NaInSe2 (C2, #5) | DD-r2SCANH | calculated band gap: 2.3 eV
Sr4TeSe3 (R-3m) | r2SCAN+D4 | volume: 32 Å³ per atom
chalcopyrite zinc germanium arsenide, uniaxial [100] strain of -2% | DFT-r2SCAN | energy relative to the unstrained cell: 2.219 meV/atom | uniaxial stress, positive in tension: -1.550 GPa
In2ZrF6 (C2/m, #12) | DFT-HSE06 | calculated band gap: 3.5 eV